Simulation summary

With r²SCAN+D3(BJ), we obtain for C₂H₉N₁₁O₈ (space group C2/c) (remark: doubtful) an electron effective mass of 5.63 m_e. With mTASK, we obtain for C4H4S2 (space group P21) (remark: doubtful) an electron effective mass of 7.87 m_e. Calculations on Zr3TiO8 (space group P-43m) (at 2.5 GPa) with r2SCAN meta-GGA (remark: doubtful) yield an electron effective mass of 2.02 m_e. With r²SCAN+D3(BJ), we obtain for CH₃F₂NOS (space group P1̄) an electron effective mass of 1.07 m_e. Calculations on SnSi₂O₆ (space group C222) (+1.2% biaxial strain in the (001) plane) with r2SCAN meta-GGA yield an electron effective mass of 0.62 m_e. With r2SCAN meta-GGA, we obtain for MgCd₄Zn₃S₈ (space group P3m1) (-0.8% uniaxial strain along [0001]) an electron effective mass of 0.20 m_e. With r2SCAN meta-GGA, we obtain for Cu2ZnO4 (space group I41/a) (-1.2% biaxial strain in the (001) plane) (remark: doubtful) an electron effective mass of 8.28 m_e. Calculations on CF3I (space group Cmce) (at 1 GPa) with r²SCAN+D3(BJ) yield an electron effective mass of 7.59 m_e. Calculations on C₆H₁₄As₄O₄Te₂ (space group P1̄) with DFT-LDA yield an electron effective mass of 1.15 m_e. Calculations on ilmenite-type MgGeO3 (space group R-3) (+1% uniaxial strain along [0001], other dimensions held) with r2SCAN meta-GGA yield an electron effective mass of 0.35 m_e. With r²SCAN+rVV10, we obtain for MgCu₂F₁₂ (space group P4̄m2) (at 1 GPa) (remark: doubtful) an electron effective mass of 0.76 m_e. With DFT (PBEsol), we obtain for KLi₂AcBi₂ (space group P3̄m1) an electron effective mass of 0.60 m_e. Calculations on Sr₂MgI₆ (space group C2/m) with rev-vdW-DF2 yield an electron effective mass of 0.36 m_e. With DFT (PBEsol), we obtain for HfGeO₄ (space group Cmmm) an electron effective mass of 0.34 m_e. With DFT-LDA, we obtain for C6H8As2O4S (space group P21/m) (remark: doubtful) an electron effective mass of 4.15 m_e. Calculations on C₁₆H₃₀Si₂ (space group P1̄) (at 1 GPa) with DFT (PBEsol) (remark: doubtful) yield an electron effective mass of 4.93 m_e. Calculations on Ge₂H₇N₃O₂ (space group P1̄) with mBJ yield an electron effective mass of 2.56 m_e. With HSE06 hybrid DFT, we obtain for Cs₂InH₅ (space group P4/mmm) an electron effective mass of 0.42 m_e. Calculations on CuScSe2 (space group P3m1) with DFT-LDA yield an electron effective mass of 0.64 m_e. With WC, we obtain for Mg2GeO4 (space group Fd-3m) (at 10 GPa) an electron effective mass of 0.33 m_e. With SG4, we obtain for AgHBr₂ (space group I4/mcm) an electron effective mass of 0.19 m_e. With DFT (PBEsol), we obtain for Li₂ZnGeSe₄ (space group I4̄2m) (remark: doubtful) an electron effective mass of 0.17 m_e. Calculations on tetragonal SrSnO3 (space group I4/mcm) (+3% biaxial strain in the (001) plane, other dimensions held) with r2SCAN meta-GGA yield an electron effective mass of 0.28 m_e. Calculations on scheelite-type LuVO₄ (space group I4₁/a) (+0.8% uniaxial strain along [100]) with DFT (PBEsol) yield an electron effective mass of 2.08 m_e.